rev-vdW-DF2 gives atomic N adsorbed on bare NiSi(010), in the setting Pnma, whose b is the shortest axis (at an adsorbate coverage of 0.89 per square nanometre) (remark: the thin slab distorts; the surface is metastable, as it has a lower form) a shortest N_ads–Si_surf bond distance of 1.74 Å.

vdW-DF2 gives Hf(NEtMe)4 adsorbed on bare CoSi2(111), ending in a Si-Co-Si trilayer (coverage 0.91 per nm², intact) a shortest N_ads–Si_surf bond distance of 1.92 Å.